Simulation summary

SOGGA run on La2Ir2Pt2P3 (space group I-4m2), (100) surface, 6.1 Å film (remark: doubtful: it includes the strain energy of another functional's geometry) finished: surface energy = 1.79 J m⁻²
vdW-DF2 run on NbCoB2 (space group Pnma), substitutional Zn on the Co site (ZnCo), 1 in every 8 substituted (remark: doubtful: it includes the strain energy of another functional's geometry) finished: energy of substitution = 1.53 eV
DFT-PBEsol run on PtAg3 (space group Pm-3m), substitutional Mo on the Pt site (MoPt), 11.1% Mo doping finished: DOS within ~0.4 eV of EF = 0.396 states/eV per atom, electron spin polarization in an energy window around EF = 0.50 %, net μ_spin per cell = 4.1 μB, maximum local spin moment = 2.671 μB
vdW-DF3-opt1 run on CdI2-type ZrTe2, substitutional Pb on the Zr site (PbZr), 1 in every 9 substituted finished: energy of substitution = 3.07 eV
hybrid DFT (HSE06) run on SnGe5 (space group P21/m), (010) surface, 8.2 Å film, hydrogen-capped finished: EA = 3.26 eV
OFR2 run on C15 TaV2, substitutional Ag on the vanadium site (Ag(V)), 1 in every 16 substituted finished: DOS within ~0.4 eV of EF = 0.869 states/eV per atom
hybrid DFT (HSE06) run on K2NaCdF6 (space group I4/m) (remark: doubtful: the average over energy may be far from the value at the Fermi level itself, and can even change the other way) finished: DOS within ~0.4 eV of EF = 0.503 states/eV per atom
optB88-vdW run on BaSr2AlO4F (space group I4/mcm), In substituting for Sr, 1 in 8 finished: net μ_spin per cell = 1 μB, maximum local spin moment = 0.366 μB
r²SCAN+D3(BJ) run on Hf2TiSe6 (space group P-31m), two-dimensional crystal, 2L finished: ionisation energy = 5.69 eV
HISS run on Ba5RhAu2 (space group Pbam) finished: calculated Eg = 0.00 eV
DFT (r2SCAN) run on MgLaRhSi2 (space group I-4m2) finished: formation enthalpy = -0.78 eV atom⁻¹
vdW-DF run on La2Ni3(110) surface (space group Cmce), t_film = 8.8 Å finished: WF = 2.34 eV